Simulation summary

HISS predicts that S on N's site near the interface of Al2O3 on GaN(0001) (4.1 Å into the GaN from interface 1, the Ga face, (0001), of GaN against Al2O3) (remark: one site in one model; shallow levels aren't counted) has a defect charge q stable over the whole GaN bandgap of 1 e.
r2SCAN predicts that Al substituting for the Si of a Si dangling bond with three N back-bonds near the interface of Si3N4 on the polar faces of GaN (1.0 Å into the amorphous Si3N4 from interface 2, the N face, (000-1), of GaN against Si3N4) (remark: one site in one model; shallow levels aren't counted) has a defect charge q stable over the whole GaN bandgap of 0.00 e.